DFT results

ZrO2:Ce (6.25 cat%) in the monoclinic P21/c phase, clamped to the polar phase's (111) plane at -3% biaxial strain, in its own lowest orientation, one quasi-random Zr30Ce2O64 cell | r2SCAN+rVV10 | mean BEC of Ce: 5.59 e | mean BEC of Zr: 5.36 e | mean BEC of O: -2.69 e
the reaction Ru(Me-amd)2(CO)2* → Ru(CH3NC(CH3)NCH2)(Me-amd)(CO)2* + H* on Ru(0001) precovered with 5.0 O per nm², 1.59 nm² cell, Me-amd: N,N'-dimethylacetamidinate | harmonic transition-state theory on rev-vdW-DF2 (remark: this method missed its lab check on clean surfaces' barriers; may be too fast, as any rise to the separated fragments isn't counted) | base-10 logarithm of the forward reaction rate constant in s⁻¹ at 200 °C: 6.7 | base-10 logarithm of the forward reaction rate constant in s⁻¹ at 300 °C: 7.9 | base-10 logarithm of the forward reaction rate constant in s⁻¹ at 400 °C: 8.7 | log10 of the reactive sticking probability at 300 °C, assuming no blocking by the layer: 0.0
PF2* → PF* + F* on the Al-terminated RuAl(100) surface | RPBE//rev-vdW-DF2 (remark: further bonds break past the saddle) | activation barrier relative to the adsorbed reactant: 0.21 eV
tetragonal (P42/nmc) ZrO2, clamped to the polar phase's (111) plane at 0% biaxial strain, in its own lowest orientation | r2SCAN (remark: the same calculation in r2SCAN+rVV10 missed its lab check) | mean static dielectric constant at fixed strain: 56.7 | static ε^S_33 in the film frame, fourfold axis at ~55° to the film normal: 59.2 | lowest principal low-frequency permittivity at constant strain, electronic plus ionic: 17.9 | ε_2^S (static, ε_1^S ≤ ε_2^S ≤ ε_3^S, principal values): 71.6 | largest principal static ε_r at constant strain: 80.6
the Σ11 (110) twist grain boundary in fcc Cu | LAK + Landauer transport (remark: the same calculation in r2SCAN missed its lab check) | RA product: 0.229 fΩ m² | average electron reflection coefficient: 21.1 % | Landauer conductance per unit area: 0.9234 ×10¹⁵ S/m²
Si0.5Ge0.5(100)-(2×1), with one H on each dimer atom, reaction Si-H* + BuSH → Si-SBu* + H2 (BuSH = butanethiol), 1.22 nm² cell, gas at 10 Pa | transition-state theory on ωB97M-V//r2SCAN+rVV10 (remark: r2SCAN+rVV10 missed its lab check on sticking probabilities; one random arrangement of the alloy) | log10 of the site-normalised net rate (s⁻¹) at 150 °C, parallel reactions not considered: -18.2 | log10 of the site-normalised net rate (s⁻¹) at 250 °C, parallel reactions not considered: -14.8 | log10 of the site-normalised net rate (s⁻¹) at 350 °C, parallel reactions not considered: -12.5 | log10 of the site-normalised net rate (s⁻¹) at 450 °C, parallel reactions not considered: -10.8
the gas-phase dissociation Pt(O2CH)2⁻ (rearranged) → Pt(O2CH)⁻ (rearranged) + O2CH | ωB97M-V//ωB97X-D3(BJ) (remark: not checked against measurements) | dissociation energy at 0 K: 4.48 eV
low-k organosilicate glass (SiCOH) with a 1:1 CH3:Si ratio (Si22C22O33H66 supercell), one He atom, at one cell's lowest site, centred 2.59 Å from the nearest atom of the undisturbed glass, closest contact He to H 2.63 Å | rev-vdW-DF2 on r2SCAN+rVV10 geometries (remark: not checked against measurements; the glass is a bond-switching model) | insertion energy (from the gas phase, negative when bound): -0.04 eV